Calculated properties

A Zn atom (in CH3Zn; bonded to C, and to 3 Ir of the surface) of reacted ZnMe2 (split into CH3Zn (on Ir) and CH3 (on Ir)) on Ir(111)-(2×2)-O (θ = 1/4, fcc sites) (coverage 0.98 per nm²) was studied in RPBE ΔSCF on r²SCAN+rVV10 geometries (remark: not checked against measurements; other products may be lower), where its core-level Zn 2p3/2 binding-energy shift (relative to Zn bonded to 2 C in gaseous ZnMe2, after adding the adsorbate-free surface's work function) equals -2.16 eV.
Within rev-vdW-DF2, WCl$_5$(a) → WCl$_4$(a) + Cl(a) on the W(110) facet (remark: this method puts whole depositions too far uphill) is found to have a reaction energy (each species adsorbed separately) of -0.87 eV.
the third intermediate in the aqueous cleavage of the Si-O bond of Si(OH)2F-OSiH3 (a cluster model of SiO2) by water (3 further explicit waters, in pure water, associative path; at this point: adduct) was studied in B3LYP-D4/C-PCM, where its Si-O distance (bond to the leaving group) equals 1.879 Å.
C at the Mo(110)/bcc Ta(110) coincidence interface (one solute atom per 0.63 nm², matched at 9:8 surface cells, rotated by 19.5°, Ta strained by 1.1% and 1.1%) was studied in RPBE (remark: the same calculation in r2SCAN missed its lab check; an idealized interface, with no sites tried inside the Ta; an atom of the conductor has entered the other material), where its Rice-Wang change in the work of separation per solute atom (negative if embrittling) (solute on the Ta fracture surface) equals -1.40 eV.
Within DFT (r2SCAN), a zinc atom occupying a tin lattice site in rutile SnO$_2$ is found to have a distance from the Zn atom to its nearest neighbour, O (charge +1) of 1.91 Å, a displacement of the Zn atom from the lattice site (charge +1) of 0.33 Å, a distance from the Zn atom to its nearest neighbour, O (charge -1) of 2.00 Å and a displacement of the Zn atom from the lattice site (charge -1) of 0.00 Å.
the gas-phase reaction LaCp3(NH2Me) → LaCp3 + MeNH2 was studied in PBE0-D3(BJ), where its La-N distance to the leaving ligand in the reactant equals 2.696 Å, its total Wiberg-Mayer bond order to the leaving ligand equals 0.34, its relaxed force constant of the bond that breaks equals 56 N/m, its Bader charge on the leaving ligand in the reactant equals 0.05 e and its electronic dissociation energy to unrelaxed fragments equals 94 kJ/mol.
Within DD-PBE0, nitrogen substituting for oxygen in amorphous indium gallium zinc oxide (In:Ga:Zn = 3:2:1) (at an O site originally bonded to Zn at 2.01 Å, In at 2.04 Å, In at 2.10 Å, Fermi level at the conduction band minimum, against ½N2 and ½O2) (remark: a learned potential made the glass; not checked against measurements, and a related check on crystals missed; a single hole may be bound too weakly; one site in one model) is found to have a formation energy (charge 0) of 4.57 eV.
Within PBE0-D3(BJ)//ωB97X-D3(BJ), the gas-phase dissociative electron attachment e⁻ + TaF5(NCMe) → TaF4(NCMe)⁻ + F (NCMe: acetonitrile) (remark: not checked against measurements) is found to have a thermochemical threshold energy at 0 K of 4.10 eV.
The initial uptake of MoCl5 after the inhibitor 3-hexyne (100 Pa; a full layer wherever it stays) on bare Mo(110) versus β-Si3N4(0001) with 6.0 OH and 6.0 NH per nm² (precursor at 10 Pa) was studied in transition-state theory on rev-vdW-DF2//r²SCAN+rVV10 (no better than guessing on published processes) (remark: this method missed its lab check on sticking probabilities; first steps on ideal surfaces, not a film's selectivity; the limits are for a further step that takes 1 s or no time; the slab has a lower form; this approach missed its lab check on selectivity; uptake on Mo(110) is rough; uptake on hydroxylated Si3N4 may be too high), where its lower limit of log10 of the uptake rate on Mo(110) over that on hydroxylated Si3N4 (250 °C) equals 3.5, its lower limit of log10 of the uptake rate on Mo(110) over that on hydroxylated Si3N4 (400 °C) equals -0.3, its lower limit of log10 of the uptake rate on Mo(110) over that on hydroxylated Si3N4 (550 °C) equals -2.8, its upper limit of log10 of the uptake rate on Mo(110) over that on hydroxylated Si3N4 (250 °C) equals 6.3, its upper limit of log10 of the uptake rate on Mo(110) over that on hydroxylated Si3N4 (400 °C) equals 5.2 and its upper limit of log10 of the uptake rate on Mo(110) over that on hydroxylated Si3N4 (550 °C) equals 4.3.
Within PBEsol (partly with r²SCAN force constants) + T-matrix and Boltzmann transport, a tungsten atom occupying a gallium lattice site in zincblende GaP [F$\bar{4}$3m, no. 216] (charge +1, 2 unpaired electrons, no free-carrier scattering, 1e20 defects/cm³, 300 K, relaxation-time approximation) (remark: the same calculation in r2SCAN missed its lab check on dopants that give free carriers; the defect's scattering is probably a little low; leaves out scattering by the defect's spin or reorientation; from a small supercell, whose images affect the defect strongly) is found to have a phonon frequency (below which 50% of the heat is carried) of 1.3 THz and a phonon mean free path (below which 50% of the heat is carried) of 500 nm.
the sodium–copper neutral-atom pair in isolation (lowest electronic state found, head-on collision, by centre-of-mass energy) was studied in scalar-relativistic CCSD(T) (remark: not checked against measurements), where its distance of closest approach (at 3000 eV) equals 0.2813 Å.
Within transition-state theory on ωB97M-V//PBE0-D3(BJ), the gas-phase reaction SiH(NMe2)3 + NH3 → SiH(NH2)(NMe2)2 + HNMe2 (remark: not checked against measurements; the barrier from the reactants' complex may be much higher) is found to have a log10 of the rate per molecule in s⁻¹ under 100 Pa of the co-reactant (200 °C) of -11.0, a log10 of the rate per molecule in s⁻¹ under 100 Pa of the co-reactant (300 °C) of -8.8 and a log10 of the rate per molecule in s⁻¹ under 100 Pa of the co-reactant (400 °C) of -7.3.
Within DFT (r2SCAN), c-Si (Fd-3m) at a substitutional Sb doping level of 3.9×10²⁰ cm⁻³ (atomic fraction 0.781%) (periodic array of neutral dopants, at the undoped r2SCAN lattice, no spin-orbit coupling) (remark: the same calculation in HSE06 missed its lab check) is found to have an optical effective mass (undoped host with as many electrons in rigid bands) of 0.337 m_e and a unscreened plasma energy (undoped host with as many electrons in rigid bands) of 1.26 eV.
Within DFT (PBEsol), polar orthorhombic (Pca21) HfO$_2$ with Ce on 12.5% of the cation sites ((001) film at +2% biaxial strain, one quasi-random Hf28Ce4O64 cell, single domain, axis 1 the long one and 3 along the polarization as counted from fluorite) (remark: not checked against measurements) is found to have an elastic constant C44 of 80 GPa, an elastic constant C55 of 62 GPa and an elastic constant C66 of 95 GPa.
The reaction RuCp2 → C10H9Ru* + H* (by C-H scission, on the surface's metal atoms; RuCp2 = bis(cyclopentadienyl)ruthenium) at a full inhibitor layer of aniline (bound by aniline → C6H6N* + ½ H2; 4.5 per nm²), less one molecule per cell, on bare TiN(100) (1.78 nm² cell) was studied in rev-vdW-DF2//r²SCAN+rVV10 (remark: not checked against measurements; other bonds change too), where its reaction energy (from the separated reactants to the adsorbed products) equals -0.05 eV.
A tantalum atom occupying a cadmium lattice site in greenockite (CdS) (with the pure elements as reservoirs) was studied in rev-vdW-DF2 with HSE06 band edges (remark: not checked against measurements), where its formation energy with Fermi level in mid gap equals 0.75 eV and its most stable charge with Fermi level in mid gap equals 2 e.
Within DFT (r2SCAN), interstitial As in monoclinic HfO2 [P21/c] (in the lowest form on its migration path) (remark: not checked against measurements) is found to have a relaxation volume (charge +3, Fermi level at the valence band top) of 17.3 Å³ and a relaxation volume (charge +3, Fermi level at the conduction band bottom) of 19.9 Å³.
the chromium–tellurium neutral-atom pair in isolation (lowest electronic state found, spin-unrestricted) was studied in scalar-relativistic r²SCAN, where its net number of unpaired spins (0.4 Å apart) equals 2, its net number of unpaired spins (0.45 Å apart) equals 4, its net number of unpaired spins (0.5 Å apart) equals 2, its net number of unpaired spins (0.6 Å apart) equals 2, its net number of unpaired spins (0.7 Å apart) equals 2 and its net number of unpaired spins (0.8 Å apart) equals 2.
Within r²SCAN+rVV10, monoclinic HfO$_2$ (P21/c) alloyed with La and Ta at 3.12% and 3.12% of the metal sites, respectively (stress-free, one quasi-random Hf30LaTaO64 cell) (remark: not checked against measurements) is found to have a mean optical permittivity of 4.62.
A Zn atom (bonded to 3 O at 1.84 to 2.03 Å) in amorphous In-Ga-Zn-O (In:Ga:Zn = 1:1:2) (defect-free, quenched sample 1) was studied in HSE06 on r²SCAN geometries (remark: such values missed their lab check; a learned potential made the glass; the sign means little, as η is near 1), where its quadrupole coupling C_Q of ⁶⁷Zn equals -49.7 MHz.
Within transition-state theory on r²SCAN+rVV10, HfCl4 adsorbed on a full inhibitor layer of (dimethylamino)trimethylsilane (bound by SiMe3(NMe2) + H* → SiC3H9* + C2H7N; 2.5 per nm²) on disordered RuO$_2$ on Ru(0001) with an OH density of 3.8 nm⁻² (ruthenium native-oxide model) (1.57 nm² cell, gas at 10 Pa) (remark: not checked against measurements; one patch of a glass that a learned potential made; with estimated vibrations) is found to have a log10 of the equilibrium fractional coverage by the intact molecule, ignoring reactions (250 °C) of -9.2.
hexagonal ZnO (P63mc) with I substituting for 2.78% of the O atoms (1.2×10²¹ cm⁻³) (periodic array of neutral dopants, at the undoped r2SCAN lattice, no spin-orbit coupling) was studied in TASK on r²SCAN geometries (remark: not checked against measurements), where its Fermi level above the conduction band edge (undoped host with as many electrons in jellium) equals 1.150 eV.
A surface Al atom (bonded to 6 Ni and 4 Al, and to Se of the adsorbate; level with the adsorbate-free surface's top heavy atom; one of 2 alike) beside reacted H2Se (split into Se (on Al and Ni) and 2 × H (on Ni)) on bare NiAl(110) surface (coverage 1.08 per nm²) was studied in PBEsol ΔSCF on r²SCAN+rVV10 geometries (remark: its lab check passed, but had no case like this; other products may be lower), where its core-level Al 2p3/2 binding-energy shift (relative to the substrate's own line) equals 0.36 eV.
an isolated Ru adatom at the A-type step (square microfacet) of Ru(0001), with every third edge site occupied by Ge was studied in DFT (PBEsol) (remark: the same calculation in r2SCAN+rVV10 missed its lab check on barriers; functionals disagree on its spin; the added element's arrangement is assumed), where its hopping barrier on the upper terrace equals 0.733 eV, its hopping barrier along the step's foot equals 1.571 eV, its barrier for descending the step by a hop, from its upper edge equals 0.930 eV, its Ehrlich-Schwoebel barrier by a hop (descent saddle less terrace saddle) equals 0.418 eV, its barrier for descending the step by exchange, from its upper edge equals 0.409 eV and its Ehrlich-Schwoebel barrier by exchange (descent saddle less terrace saddle) equals -0.103 eV.
An O atom (neighbours Ga at 1.94 Å (which has 5 O), Zn at 1.98 Å (4 O), In at 2.29 Å (5 O), In at 2.33 Å (5 O); 2.51 Å from the defect) at an O vacancy holding one H (charge +1; as H on metal; the missing O was bonded to 1 In, 1 Ga and 1 Zn; nearest metals Ga at 1.7 Å, Zn at 2.1 Å, In at 2.1 Å, In at 3.6 Å and In at 3.8 Å) in amorphous In-Ga-Zn oxide (In:Ga:Zn = 2:1:1) was studied in LAK on r²SCAN geometries (remark: such values missed their lab check; a learned potential made the glass), where its quadrupole coupling C_Q of ¹⁷O equals -3.17 MHz and its field-gradient asymmetry η equals 0.64.
The initial uptake of bis(ethylcyclopentadienyl)ruthenium after the inhibitor 3-hexyne (100 Pa; a layer with a one-molecule gap in each cell wherever it stays) on bare ruthenium (0001) substrate compared with a beta-Si$_3$N$_4$ (0001) substrate exposing 6.0 OH and 6.0 NH sites per nm² (precursor at 10 Pa) was studied in transition-state theory on optB88-vdW//r²SCAN+rVV10 (no better than guessing on published processes) (remark: r2SCAN+rVV10 missed its lab check on sticking probabilities; first steps on ideal surfaces, not a film's selectivity; the slab has a lower form; this approach missed its lab check on selectivity; uptake on Ru(0001) is rough), where its log10 of the uptake rate on Ru(0001) over that on hydroxylated Si3N4 (150 °C) equals 13.5, its log10 of the uptake rate on Ru(0001) over that on hydroxylated Si3N4 (250 °C) equals 9.6 and its log10 of the uptake rate on Ru(0001) over that on hydroxylated Si3N4 (350 °C) equals 7.0.
Within LAK on r²SCAN geometries, an O atom (neighbours Ga at 1.86 Å (which has 3 O), Zn at 2.12 Å (5 O), In at 2.20 Å (5 O), In at 2.20 Å (6 O); 2.69 Å from the defect) at an O vacancy (charge +1; the missing O was bonded to 2 Ga and 1 Zn; nearest metals Ga at 1.6 Å, Ga at 1.9 Å, Zn at 2.1 Å, Zn at 3.0 Å and In at 3.2 Å) in amorphous In-Ga-Zn-O (In:Ga:Zn = 2:1:2) (remark: not checked against measurements; a learned potential made the glass; this form is never the stable one in HSE06) is found to have an isotropic ¹⁷O hyperfine coupling of -43.5 MHz, a principal ¹⁷O hyperfine value (smallest in size) of -34.7 MHz, a principal ¹⁷O hyperfine value (middle in size) of -35.0 MHz and a principal ¹⁷O hyperfine value (largest in size) of -60.9 MHz.
Cp adsorbed on Al-terminated Al3Ti(110) was studied in RPBE//rev-vdW-DF2 (remark: the same calculation in rev-vdW-DF2 missed its lab check), where its formation energy (against CH4(g) and H2(g)) equals 6.44 eV.
Within scalar-relativistic MP2, the chlorine–nickel neutral-atom pair in isolation (lowest electronic state found, relative to the separate atoms) (remark: not checked against measurements) is found to have an interaction energy (0.5 Å apart) of 911.2 eV, an interaction energy (0.6 Å apart) of 510.3 eV, an interaction energy (0.7 Å apart) of 276.7 eV, an interaction energy (0.8 Å apart) of 155.2 eV, an interaction energy (0.9 Å apart) of 91.08 eV and an interaction energy (1 Å apart) of 55.31 eV.
An O atom (bonded to 1 In and 2 Ga; 3.23 Å from the defect) at interstitial H (charge +1; as a hydroxyl; nearest metals Ga at 2.5 Å, Zn at 2.7 Å, Zn at 2.7 Å, In at 2.8 Å and Zn at 2.8 Å) in a-InGaZnO$_4$ (cooling rate 3 K/ps) was studied in DFT (r2SCAN) (remark: such values missed their lab check; a learned potential made the glass), where its quadrupole coupling C_Q of ¹⁷O equals 4.13 MHz and its field-gradient asymmetry η equals 0.51.
Within hybrid DFT (HSE06), interstitial H in a stack of amorphous HfO2 and amorphous SiO2 between TiN(001) electrodes with 1.7 more O per nm² (10.9 Å from the electrode's outer plane at interface 1 (with the amorphous HfO2) and 1.4 Å from the boundary between the oxides, in the amorphous HfO2, 8.6×10¹³ per cm²) (remark: one site in one model; the charge is unsure) is found to have a charge state at the electrode's Fermi level of -1 e.
an a-SiO$_2$ film with Ru(0001) top and bottom electrodes and 1.1 × 10¹⁴ extra O atoms/cm² (interface 1) was studied in DFT (PBEsol) (remark: one small model of the interface; the same calculation in HSE06 failed its lab check), where its electron barrier from the Fermi level to the oxide's CBM equals 2.79 eV.